iPr-dad adsorbed on Ni/Si-terminated NiSi(010) (axes b < a < c), iPr-dad: 1,4-diisopropyl-1,4-diazabutadiene
functional: optB88-vdW//rev-vdW-DF2
remark: the same calculation in rev-vdW-DF2 missed its lab check on binding energies
ΔG_ads (harmonic approximation, 200 °C, 10 Pa): -1.74 eV
ΔG_ads (harmonic approximation, 300 °C, 10 Pa): -1.42 eV
ΔG_ads (harmonic approximation, 400 °C, 10 Pa): -1.10 eV

AlH(N(CH3)2)2 adsorbate on the aluminum-terminated NiAl (100) surface
functional: RPBE//rev-vdW-DF2
remark: the same calculation in rev-vdW-DF2 missed its lab check on binding energies
ΔG_ads (harmonic approximation, 200 °C, 10 Pa): -0.37 eV
ΔG_ads (harmonic approximation, 300 °C, 10 Pa): -0.05 eV
ΔG_ads (harmonic approximation, 400 °C, 10 Pa): 0.27 eV

AlH2I on Al/Cu-terminated θ-CuAl2(101)
functional: optB88-vdW//rev-vdW-DF2
remark: the same calculation in rev-vdW-DF2 missed its lab check on binding energies
ΔG_ads (harmonic approximation, 200 °C, 10 Pa): -0.25 eV
ΔG_ads (harmonic approximation, 300 °C, 10 Pa): 0.01 eV
ΔG_ads (harmonic approximation, 400 °C, 10 Pa): 0.28 eV

Si-terminated HfSi(210) slab with SiCl2I2 adsorbed (bulk axes b < c < a)
functional: rev-vdW-DF2
remark: this method missed its lab check on binding energies; a pose with a barely broken bond is lower; some starts fell apart, so it may be short-lived
ΔG_ads (harmonic approximation, 200 °C, 10 Pa): -0.99 eV
ΔG_ads (harmonic approximation, 300 °C, 10 Pa): -0.73 eV
ΔG_ads (harmonic approximation, 400 °C, 10 Pa): -0.47 eV